DFT results

r²SCAN+rVV10 predicts that Zr2Sn (Cmmm) has a volume of 22.1 Å³/atom. DFT (PBEsol) predicts that Y₃Ru₂Au (P4/mmm) has a volume of 20.0 Å³/atom.